First-principles data

formula	space group	system	method	remark	result
wurtzite GaN	P63mc	vacancy of Ga next to interstitial F, charge +1, spin 3/2, about C3v symmetry, nucleus: Ga with 4 N at 1.93 to 1.94 Å, 1.93 Å from the atom with the most spin, mean of 3 alike	r2SCAN on HSE06 geometries	a state with opposed spins is lower; the ground state is unsure	⁶⁹Ga quadrupole coupling constant 10.4 MHz; spin density integrated over the atom's Voronoi cell -0.003 electrons
β-gallia	-	interstitial C atom (Cᵢ), charge +3, spin 1/2, about Cs symmetry, nucleus: Ga with 6 O at 1.91 to 2.11 Å, 4.84 Å from the atom with the most spin, mean of 2 alike	HSE06	this charge is never the stable one	⁶⁹Ga quadrupole coupling constant 12.4 MHz; quadrupole asymmetry parameter 0.51; spin density integrated over the atom's Voronoi cell 0.002 electrons; l = 0 projected spin population in the atom's PAW sphere 0.001 electrons; spin-up minus spin-down p occupation in the atom's PAW sphere 0.001 electrons